According to DFT-PBE, ZrTi$_{4}$N$_{5}$ (space group No. 71) has an E$_{f}$ of -1.70 eV per atom.
According to PW91, the (11-20) surface of O3-NaCoO2 (space group R-3m) (5.9 Å film) (remark: doubtful: the gap is so narrow that the bands may be crossed or inverted) has a theoretical minimum direct band gap of 0.087 eV.
At the DFT-PBE level, the (100) surface of ScSnSe2I (space group I-4m2) (9.0 Å film) shows an ionisation energy of 5.66 eV.
According to DFT (LDA), a (100) film of LiFeAs (about 8 Å thick) has a work function of 4.06 eV.
According to DFT-PBEsol, Hf$_{2}$N$_{2}$Se (space group No. 164) has an atomic volume of 14.6 Å^3/atom.
At the DFT-HSE06 level, ScAlMgO$_{4}$ (space group No. 160) shows a theoretical energy band gap of 6.11 eV.
According to DFT-PBEsol, a neutral Al-on-As antisite (next to 3 Al and 1 Ga) in GaAlAs2 (space group P3m1) (under -0.8% of biaxial strain in the (0001) plane, 36-atom cell, from the pure elements) has a formation energy E$_{f}$ of 3.31 eV.
According to DFT-PBE, HfZr$_{2}$N$_{3}$ (space group No. 12) has an E$_{f}$ of -1.76 eV per atom.
According to DFT-HSE06, substitutional N on the Si site (site 3 of 3) in orthorhombic barium silicide (on 1 of 16 sublattice sites) has a theoretical largest energy gap near the Fermi level of 1.211 eV and a theoretical energy separation between the highest filled and lowest empty states of 0.000 eV. Experiment gives undoped BaSi2 (orthorhombic, BaSi2 type, Pnma) a band gap of 1.3 eV (300 K, indirect; one of two listed values).
At the DFT-PBE level, the monoclinic Cr$_{3}$Se$_{4}$ (001) surface (slab thickness = 11.4 Å) shows a magnetic moment per atom of 1.43 μB per atom.
According to DFT (LDA), a neutral Si vacancy in Co2ZrSi2 (space group I4/mmm) (25-atom cell) has a density of states N(E) averaged over approximately E$_{F}$ ± 0.4 eV of 0.734 states/eV per atom.
According to DFT-PBEsol, substitutional Cd on the Bi site (6-fold site) in LaBi$_{2}$FeO$_{6}$ (space group No. 146) (on 1 of 6 sublattice sites) has a lattice constant a of 5.845 Å, a unit-cell edge length c of 14.29 Å, an average distance from the impurity site to the 6 nearest atoms of 2.438 Å and a lattice volume change on a per-atom basis of -4.163 %.